r2SCAN meta-GGA run on monoclinic Ag₂GaBO₄ (space group P2₁/c) finished: crystallographic density Dx = 6.65 g/cc, ΔE vs. competing phases = 63 meV/atom, cohesive energy per atom = 4.76 eV atom⁻¹
HSE06 hybrid DFT run on rhombohedral Sr₇Sc₆TiO₁₈ (space group R3̄) finished: theoretical band gap = 4.89 eV